First-principles data

| formula | case | method | remark | result |
|---|---|---|---|---|
| NH2/MoSi2(110) adlayer (tetragonal, Mo/Si-terminated substrate) | surface cell area 1.25 nm² | optB88-vdW//rev-vdW-DF2 | not checked against measurements; the surface itself rearranges | mean formation energy per adsorbate (11.2 per nm², against NH3(g) and H2(g)) -0.40 eV; mean formation energy per adsorbate (12.8 per nm², against NH3(g) and H2(g)) -0.31 eV; mean formation energy per adsorbate (14.4 per nm², against NH3(g) and H2(g)) -0.08 eV |
| the reaction BHOC(CH3)(CHC(CH3)(O))* → acac* + BH* on Co(0001) | acac: acetylacetonate | RPBE//rev-vdW-DF2 | - | activation barrier from the adsorbed reactant 1.18 eV |
| amorphous mixed oxide of indium, gallium and zinc in the atomic proportions 3:1:2 | O atom (neighbours Zn at 1.89 Å (which has 4 O), In at 2.05 Å (4 O), In at 2.08 Å (5 O); 3.48 Å from the defect) at interstitial H (charge -1; as H on metal; nearest metals Zn at 1.7 Å, In at 2.0 Å, Ga at 2.9 Å, Zn at 2.9 Å and Zn at 3.2 Å) | r²SCAN | such values missed their lab check; a learned potential made the glass; usually not the lowest form at this charge | quadrupole coupling C_Q of ¹⁷O 6.33 MHz; field-gradient asymmetry η 0.15 |
| clean AlAs(110) | band of the symmetric C-H stretch of CH3 bonded to C (3 modes per cell) at the reacting site after the step AsH2C(CH3)3(g) → AsHC(CH3)3* + H* (at two bonded surface atoms (bare Al and bare As)), cell area 1.4 nm² | GGA-PBEsol | the product may have lower forms | harmonic wavenumber (intensity-weighted mean) 2908 cm-1 |
| OH-covered Cu2O(100) (5.6 bridging OH per nm²), a model for native Cu oxide | reaction pyridine → C5H4N* + H* (by C-H scission), 1.43 nm² slab cell, gas phase at 10 Pa | transition-state theory on HSE06-D3(BJ)//r2SCAN+rVV10 | r2SCAN+rVV10 missed its lab check on sticking probabilities; a by-product's leaving isn't counted; the product can fall back, so it assumes a further step that takes 1 s | log10 of the net rate per site in s⁻¹, ignoring competing reactions (150 °C) -9.8; log10 of the net rate per site in s⁻¹, ignoring competing reactions (250 °C) -9.1; log10 of the net rate per site in s⁻¹, ignoring competing reactions (350 °C) -9.5; log10 of the net rate per site in s⁻¹, ignoring competing reactions (450 °C) -9.8 |
| reactant complex of the gas-phase reaction Hf(CH3O)(MeCp)2(CH3) + SiH3NHSiH3 → Hf(N(SiH3)2)(MeCp)2(CH3) + CH3OH | singlet; second reactant: a molecular model of an imide bridge; surface modeled: silicon nitride | PBE0-D3(BJ)//ωB97X-D3(BJ) | not checked against measurements | enthalpy at 298 K relative to the separated reactants -33.0 kJ/mol |
| GaN | F–F defect pair (F_i–F_i), defect charge of -2 | r²SCAN | such values missed their lab check | initial-state N 1s binding-energy shift from the perfect crystal (one atom 2.1 Å from the defect's centre) -2.40 eV; initial-state N 1s binding-energy shift from the perfect crystal (one atom 2.2 Å from the defect's centre) -1.31 eV; initial-state N 1s binding-energy shift from the perfect crystal (mean over 3 atoms 2.9 Å from the defect's centre, the lower in value of 2 sorts there) -0.90 eV; initial-state N 1s binding-energy shift from the perfect crystal (one atom 2.9 Å from the defect's centre, the higher in value of 2 sorts there) -0.86 eV; initial-state N 1s binding-energy shift from the perfect crystal (mean over 2 atoms 3.5 Å from the defect's centre) -0.86 eV; initial-state N 1s binding-energy shift from the perfect crystal (one atom 4.0 Å from the defect's centre) -1.32 eV |
| AlSb | Sn substituting for Sb (SnSb), q = -1, defect density 1×10²⁰ cm⁻³, without phonon-carrier scattering | HSE06 (partly with r2SCAN force constants) + T-matrix and Boltzmann transport | the same calculation in r2SCAN missed its lab check on dopants that give free carriers; the change in the bonds probably reaches beyond the atoms calculated | lattice thermal conductivity at 300 K (with only the defect's mass change) 68.4 W/(m K) |
| bare Cu(111) | reaction Ru(EtCp)2 → C14H17Ru* + H* (by C-H scission; Ru(EtCp)2 = bis(ethylcyclopentadienyl)ruthenium) at a full inhibitor layer of 3-hexyne (bound by hexyne → C6H9* + ½ H2; 2.7 per nm²), 1.48 nm² cell, gas at 10 Pa | transition-state theory on r2SCAN+rVV10 | not checked against measurements; an unconfirmed saddle; assumes that the H is carried off; the inhibitors move aside, over an unknown barrier; with estimated vibrations | log10 of the net rate per site in s⁻¹, ignoring competing reactions (150 °C) -12.4; log10 of the net rate per site in s⁻¹, ignoring competing reactions (250 °C) -10.1; log10 of the net rate per site in s⁻¹, ignoring competing reactions (350 °C) -8.6 |
| amorphous mixed oxide of indium, gallium and zinc in the atomic proportions 1:1:2 | O atom (bonded to 2 In, 1 Ga and 1 Zn; to 2 In and 1 Ga without the defect; 3.43 Å from the defect) at an O vacancy (charge +2; the missing O was bonded to 3 In and 1 Zn; nearest metals In at 2.1 Å, In at 2.2 Å, Zn at 2.4 Å, In at 2.8 Å and Zn at 3.5 Å) | r²SCAN | such values missed their lab check; a learned potential made the glass; includes a lasting rearrangement of the glass | quadrupole coupling C_Q of ¹⁷O 3.65 MHz; field-gradient asymmetry η 0.72 |
| amorphous ternary oxide containing indium and gallium in a mole ratio of 3 to 1 | O atom (bonded to 4 In; 3.49 Å from the defect) at interstitial H (charge -1; as a hydroxyl; nearest metals In at 2.6 Å, In at 2.6 Å, In at 3.2 Å, Ga at 3.2 Å and In at 3.3 Å) | LAK on r2SCAN geometries | such values missed their lab check; a learned potential made the glass; it may ionize in a larger cell; metals trap two of the electrons, and in HSE06 such forms are almost never as stable as charge +1 | quadrupole coupling C_Q of ¹⁷O -1.59 MHz |
| otherwise clean Si(001)-2×1 | reaction Cl* + H* → HCl(g) (recombinative desorption) at the two atoms of one dimer (Si-Cl and C-H), 2.36 nm² cell | transition-state theory on rev-vdW-DF2//r2SCAN+rVV10 | r2SCAN+rVV10 missed its lab check on barriers; the products lie above the transition state | log10 of the rate constant of crossing the barrier in s⁻¹ (400 °C) -6.0; log10 of the rate constant of crossing the barrier in s⁻¹ (600 °C) -1.4; log10 of the rate constant of crossing the barrier in s⁻¹ (800 °C) 1.5; log10 of the rate constant of crossing the barrier in s⁻¹ (1000 °C) 3.5 |